LDA predicts that TiVC₂ (space group R-3m) has an E_f of -0.8 eV per atom.